crystal & symmetry & system & method & remark & result \\
\hline
NS2O & P-1 & at 2 GPa & r²SCAN+D3(BJ) & - & distance from oxygen to the furthest atom in its first coordination sphere 1.469 angstrom; volume change -11.33 % \\
C$_4$O$_6$ & No. 14 & pressurized to 8 GPa & r²SCAN+D3(BJ) & - & distance from oxygen to the furthest atom in its first coordination sphere 1.378 angstrom; volume change -20.26 % \\
WInO4 & P21/c & -1.2% uniaxial strain along [100] & r²SCAN & - & distance from oxygen to the furthest atom in its first coordination sphere 2.164 angstrom; ⟨ε$_⊥$⟩ 0.411 % \\
CaIrO3-type magnesium metagermanate & - & +0.5% (100) biaxial strain & r²SCAN & - & distance from oxygen to the furthest atom in its first coordination sphere 2.032 angstrom; out-of-plane strain ε$_⊥$ for the (100) orientation -0.108 % \\
CdPtSn$_2$O$_6$ (cadmium platinum tin oxide) & No. 65 & uniaxial strain ε = -0.75% along [001] & r²SCAN & - & distance from oxygen to the furthest atom in its first coordination sphere 2.345 angstrom; ⟨ε$_⊥$⟩ 0.183 % \\
BrClH$_2$Na$_4$O$_2$ & No. 6 & uniaxial strain ε = -2% along [010] & HSE & - & distance from oxygen to the furthest atom in its first coordination sphere 0.962 angstrom; ⟨ε$_⊥$⟩ 0.615 % \\
AlGaSb2O8 & P2 & +1% biaxial strain in the (001) plane & r²SCAN & - & distance from oxygen to the furthest atom in its first coordination sphere 2.079 angstrom; out-of-plane strain ε$_⊥$ for the (001) orientation -0.684 % \\
SrW2O6 & C2/m & -1.5% biaxial strain in the (001) plane & HSE & - & distance from oxygen to the furthest atom in its first coordination sphere 2.085 angstrom; out-of-plane strain ε$_⊥$ for the (001) orientation 1.277 % \\
O$_6$P$_2$Pd & No. 53 & - & HSE & - & distance from oxygen to the furthest atom in its first coordination sphere 1.589 angstrom \\
pyrophyllite dehydroxylate (Al$_2$O$_{11}$Si$_4$) & - & +2.25% (001) biaxial strain & r²SCAN+D3(BJ) & - & distance from oxygen to the furthest atom in its first coordination sphere 1.968 angstrom; out-of-plane strain ε$_⊥$ for the (001) orientation -0.476 % \\
GaTaO$_4$ (gallium orthotantalate) & No. 65 & - & HSE & - & distance from oxygen to the furthest atom in its first coordination sphere 2.059 angstrom \\
Y6C2NO3 & C2/m & at 2 GPa & r²SCAN & - & distance from oxygen to the furthest atom in its first coordination sphere 2.481 angstrom; volume change -1.302 % \\
CaTi2O4-type magnesium aluminium oxide & - & uniaxial strain ε = +2.25% along [100] & r²SCAN & - & distance from oxygen to the furthest atom in its first coordination sphere 2.025 angstrom; ⟨ε$_⊥$⟩ -0.267 % \\
monoclinic hafnium dioxide & No. 14 & uniaxial strain ε = -3.6% along [100] & r²SCAN & - & distance from oxygen to the furthest atom in its first coordination sphere 2.225 angstrom; ⟨ε$_⊥$⟩ 0.832 % \\
beta-YDS & No. 12 & +0.75% (100) biaxial strain & r²SCAN & - & distance from oxygen to the furthest atom in its first coordination sphere 1.636 angstrom; out-of-plane strain ε$_⊥$ for the (100) orientation -0.622 % \\
Sc$_4$La$_3$BiO$_{12}$ (scandium lanthanum bismuth oxide) & No. 1 & -1% (001) biaxial strain & r²SCAN & - & distance from oxygen to the furthest atom in its first coordination sphere 2.458 angstrom; out-of-plane strain ε$_⊥$ for the (001) orientation 0.698 % \\
Mg$_2$GeO$_4$ (magnesium orthogermanate) & No. 74 & pressurized to 16 GPa & r²SCAN & - & distance from oxygen to the furthest atom in its first coordination sphere 1.999 angstrom; volume change -8.010 % \\
Ca2V2O7 & P-1 & - & r²SCAN & - & distance from oxygen to the furthest atom in its first coordination sphere 1.861 angstrom \\
Ag$_2$O$_4$SiZn & No. 7 & +1.5% (001) biaxial strain & HSE & - & distance from oxygen to the furthest atom in its first coordination sphere 1.645 angstrom; out-of-plane strain ε$_⊥$ for the (001) orientation -1.730 % \\
Ba$_2$Er$_2$O$_5$ (barium erbium oxide) & No. 12 & +2.25% (010) biaxial strain & GGA-PBEsol & - & distance from oxygen to the furthest atom in its first coordination sphere 3.098 angstrom; out-of-plane strain ε$_⊥$ for the (010) orientation -2.455 % \\
Ca$_3$WO$_6$ (tricalcium tungstate) & No. 12 & uniaxial strain ε = +3% along [100] & r²SCAN & - & distance from oxygen to the furthest atom in its first coordination sphere 1.929 angstrom; ⟨ε$_⊥$⟩ -0.624 % \\
CO$_2$ (carbon dioxide) & No. 62 & pressurized to 1 GPa & r²SCAN+D3(BJ) & - & distance from oxygen to the furthest atom in its first coordination sphere 1.160 angstrom; volume change -7.978 % \\
monoclinic barium bismuth oxide & No. 12 & -2% (001) biaxial strain & r²SCAN & - & distance from oxygen to the furthest atom in its first coordination sphere 2.289 angstrom; out-of-plane strain ε$_⊥$ for the (001) orientation 1.920 % \\
MgV2O6 & C2/m & +0.8% biaxial strain in the (001) plane & r²SCAN & doubtful: this method may have relaxed the cell to another structure than the given one & distance from oxygen to the furthest atom in its first coordination sphere 2.307 angstrom; out-of-plane strain ε$_⊥$ for the (001) orientation -0.700 % \\